{"compound": "P on Si's site with added H near the interface of HfO2/SiO2 on Si(001)", "system": "7.2 Å into the Si from interface 1, the upper (001) face of Si against SiO2", "method": "HSE06", "remark": "one site in one model; the passivant doesn't stay bonded at the defect", "net spin moment, q = +2 [Bohr magnetons]": 0.00}
{"compound": "missing C atom near the SiO2/4H-SiC(11-20) interface", "system": "4H-SiC region, 6.9 Å from interface no. 1, 4 Si in the site's first coordination shell", "method": "HSE06", "remark": "one site in one model", "net spin moment, q = +2 [Bohr magnetons]": 0.00, "R_min(Si-Si) across the vacancy (charge +2) [Å]": 3.26}
{"compound": "near-interfacial V_O defect with one N atom added, a-SiO2 on a-InGaZnO4", "system": "distance from interface 2 into the amorphous InGaZnO4: 3.1 Å", "method": "HSE06", "remark": "one site in one model; the defect moves or rebonds away from this site; its depth differs with its charge", "net spin moment, q = +4 [Bohr magnetons]": 1, "d(N–O), shortest bond of the N atom, q = +4 [Å]": 1.312, "q_IAO(N), charge state +4 [e]": 0.13, "highest Hirshfeld atomic spin density, on N, q = +4 [Bohr magnetons]": 0.56}
{"compound": "single Li adatom on a freestanding 1T-HfS2 monolayer", "method": "HSE06", "remark": "such sites, shapes and spins missed their lab check", "total spin magnetisation (q = +1) [Bohr magnetons]": 0.0, "separation between the Li atom and its closest neighbour, S, for q = +1 [Å]": 2.42, "h_Li above the outer atomic plane (q = +1) [Å]": 1.26, "net atomic charge of Li from Bader analysis, charge state +1 [e]": 0.91}